Simulation summary

HSE06 on r²SCAN geometries run on underdense amorphous InGaZnO4 of density 5.24 g/cm³, In atom (neighbours O at 2.02, 2.07, 2.11, 2.13 and 2.39 Å; nearest metal Ga at 3.01 Å; 4.32 Å from the defect) at an O vacancy (charge +1; the missing O was bonded to 1 In, 1 Ga and 1 Zn; nearest metals Ga at 1.7 Å, In at 2.2 Å, Zn at 3.0 Å, Zn at 3.4 Å and Zn at 3.8 Å) (remark: a learned potential made the glass; this form is never the stable one in HSE06) finished: spin-up minus spin-down s-electron count in the atomic PAW sphere = 0.001 electrons, spin-up minus spin-down p occupancy of the atom's PAW sphere = 0.000 electrons, atomic d spin population ρd within the PAW radius = 0.000 electrons
LAK on r²SCAN geometries run on amorphous In-Ga-Zn oxide (In:Ga:Zn = 1:2:1), In atom (neighbours O at 2.09, 2.10, 2.13 and 2.22 Å; H at 2.23 Å; nearest metal Ga at 2.76 Å; 1.84 Å from the defect) at an O vacancy holding one H (charge 0; as H on metal; the missing O was bonded to 1 In, 2 Ga and 1 Zn; nearest metals Ga at 1.7 Å, In at 1.8 Å, Ga at 2.1 Å, Zn at 2.6 Å and Zn at 3.6 Å) (remark: a learned potential made the glass; this form is never the stable one in HSE06) finished: spin-up minus spin-down s-electron count in the atomic PAW sphere = 0.046 electrons, spin-up minus spin-down p occupancy of the atom's PAW sphere = 0.061 electrons, atomic d spin population ρd within the PAW radius = 0.013 electrons
r²SCAN run on amorphous In-Ga-Zn-O (In:Ga:Zn = 2:3:1), O atom (neighbours Zn at 1.95 Å (which has 4 O), In at 2.11 Å (5 O), In at 2.15 Å (5 O), In at 2.22 Å (6 O); 3.22 Å from the defect) at an O vacancy (charge +1; the missing O was bonded to 2 In, 1 Ga and 1 Zn; nearest metals In at 1.9 Å, Zn at 2.2 Å, In at 2.4 Å, Ga at 2.6 Å and Ga at 3.7 Å) (remark: a learned potential made the glass; it may ionize in a larger cell; this form is never the stable one in HSE06) finished: spin-up minus spin-down s-electron count in the atomic PAW sphere = 0.006 electrons, spin-up minus spin-down p occupancy of the atom's PAW sphere = 0.042 electrons
HSE06 on r²SCAN geometries run on amorphous Ga-Zn oxide (Ga:Zn = 5:1), Zn atom (neighbours O at 1.97, 1.98, 1.99, 2.20 and 2.33 Å; nearest metal Ga at 2.90 Å; 4.15 Å from the defect) at an O vacancy holding one H (charge 0; as H on metal; the missing O was bonded to 2 Ga and 1 Zn; nearest metals Ga at 1.7 Å, Ga at 1.8 Å, Zn at 2.4 Å, Ga at 2.9 Å and Ga at 3.1 Å) (remark: a learned potential made the glass; this form is never the stable one in HSE06) finished: spin-up minus spin-down s-electron count in the atomic PAW sphere = 0.002 electrons, spin-up minus spin-down p occupancy of the atom's PAW sphere = 0.002 electrons, atomic d spin population ρd within the PAW radius = 0.001 electrons
LAK on r²SCAN geometries run on amorphous In-Ga-Zn-O (In:Ga:Zn = 2:1:2), In atom (neighbours O at 2.06, 2.07, 2.09, 2.21 and 2.31 Å; nearest metal Zn at 2.92 Å; 5.73 Å from the defect) at an O vacancy holding one H (charge 0; as H on metal; the missing O was bonded to 1 In, 1 Ga and 1 Zn; nearest metals Ga at 1.8 Å, Zn at 1.9 Å, In at 2.7 Å, Zn at 3.0 Å and Zn at 3.3 Å) (remark: a learned potential made the glass; it may ionize in a larger cell; this form is never the stable one in HSE06) finished: spin-up minus spin-down s-electron count in the atomic PAW sphere = 0.004 electrons, spin-up minus spin-down p occupancy of the atom's PAW sphere = 0.002 electrons, atomic d spin population ρd within the PAW radius = 0.002 electrons
r²SCAN run on amorphous In-Zn oxide (In:Zn = 1:3), O atom (neighbours Zn at 1.97 Å (which has 4 O), Zn at 2.07 Å (5 O), In at 2.17 Å (6 O), In at 2.24 Å (6 O); H at 2.12 Å; 2.12 Å from the defect) at interstitial H (charge 0; as H on metal; nearest metals Zn at 1.7 Å, Zn at 2.1 Å, Zn at 2.8 Å, Zn at 3.0 Å and Zn at 3.1 Å) (remark: a learned potential made the glass; the structure isn't a minimum in HSE06; this form is never the stable one in HSE06) finished: spin-up minus spin-down s-electron count in the atomic PAW sphere = 0.007 electrons, spin-up minus spin-down p occupancy of the atom's PAW sphere = 0.102 electrons
r²SCAN run on amorphous In-Ga-Zn-O (In:Ga:Zn = 1:1:4), In atom (neighbours O at 2.11, 2.11, 2.12, 2.14 and 2.17 Å; nearest metal In at 3.15 Å; 3.03 Å from the defect) at an O vacancy (charge +1; the missing O was bonded to 1 In and 2 Zn; nearest metals Zn at 1.8 Å, In at 1.9 Å, Zn at 1.9 Å, Zn at 2.9 Å and In at 3.0 Å) (remark: a learned potential made the glass; this form is never the stable one in HSE06) finished: spin-up minus spin-down s-electron count in the atomic PAW sphere = -0.001 electrons, spin-up minus spin-down p occupancy of the atom's PAW sphere = -0.001 electrons, atomic d spin population ρd within the PAW radius = 0.000 electrons
r²SCAN run on amorphous In-Ga-Zn-O (In:Ga:Zn = 1:4:1), Zn atom (neighbours O at 1.82, 1.97 and 1.99 Å; nearest metal Zn at 2.78 Å; 2.02 Å from the defect) at an O vacancy (charge +1; the missing O was bonded to 1 Ga and 2 Zn; nearest metals Ga at 1.8 Å, Zn at 2.0 Å, Zn at 2.3 Å, Ga at 3.2 Å and Ga at 3.5 Å) (remark: a learned potential made the glass; this form is never the stable one in HSE06) finished: spin-up minus spin-down s-electron count in the atomic PAW sphere = 0.013 electrons, spin-up minus spin-down p occupancy of the atom's PAW sphere = 0.017 electrons, atomic d spin population ρd within the PAW radius = 0.014 electrons
HSE06 on r²SCAN geometries run on amorphous Ga-Zn oxide (Ga:Zn = 1:5), O atom (neighbours Zn at 1.98 Å (which has 4 O), Zn at 2.04 Å (3 O), Zn at 2.06 Å (4 O), Zn at 2.09 Å (4 O); 3.1 Å from the defect) at an O vacancy holding one H (charge 0; as H on metal; the missing O was bonded to 2 Ga and 1 Zn; nearest metals Ga at 1.9 Å, Ga at 2.0 Å, Ga at 2.5 Å, Zn at 2.5 Å and Zn at 3.1 Å) (remark: a learned potential made the glass; this form is never the stable one in HSE06) finished: spin-up minus spin-down s-electron count in the atomic PAW sphere = 0.011 electrons, spin-up minus spin-down p occupancy of the atom's PAW sphere = 0.131 electrons
r²SCAN run on amorphous In-Ga-Zn-O (In:Ga:Zn = 1:3:2), Zn atom (neighbours O at 1.96, 2.04, 2.13, 2.19 and 2.29 Å; nearest metal Zn at 2.77 Å; 4.29 Å from the defect) at interstitial H (charge 0; as H on metal; nearest metals Zn at 1.7 Å, Ga at 2.8 Å, Ga at 2.8 Å, Zn at 3.0 Å and Zn at 3.1 Å) (remark: a learned potential made the glass; the structure isn't a minimum in HSE06; this form is never the stable one in HSE06) finished: spin-up minus spin-down s-electron count in the atomic PAW sphere = 0.000 electrons, spin-up minus spin-down p occupancy of the atom's PAW sphere = 0.002 electrons, atomic d spin population ρd within the PAW radius = 0.006 electrons
LAK on r²SCAN geometries run on a-Ga2O3, O atom (neighbours Ga at 1.87 Å (which has 4 O), Ga at 1.94 Å (4 O), Ga at 2.22 Å (6 O); H at 1.86 Å; 1.86 Å from the defect) with the most spin in its sphere at interstitial H (charge 0; as H on metal; nearest metals Ga at 1.8 Å, Ga at 2.3 Å, Ga at 2.7 Å, Ga at 3.0 Å and Ga at 3.0 Å) (remark: a learned potential made the glass; this form is never the stable one in HSE06) finished: spin-up minus spin-down s-electron count in the atomic PAW sphere = 0.013 electrons, spin-up minus spin-down p occupancy of the atom's PAW sphere = 0.329 electrons
r²SCAN run on amorphous Ga-Zn-O with Ga:Zn = 2:1, Zn atom (neighbours O at 1.93, 1.94, 1.96 and 1.99 Å; nearest metal Ga at 3.02 Å; 4.93 Å from the defect) at an O vacancy (charge +1; the missing O was bonded to 2 Ga and 2 Zn; nearest metals Ga at 2.2 Å, Ga at 2.3 Å, Zn at 2.4 Å, Zn at 2.6 Å and Ga at 3.5 Å) (remark: a learned potential made the glass; this form is never the stable one in HSE06) finished: spin-up minus spin-down s-electron count in the atomic PAW sphere = 0.002 electrons, spin-up minus spin-down p occupancy of the atom's PAW sphere = 0.002 electrons, atomic d spin population ρd within the PAW radius = 0.002 electrons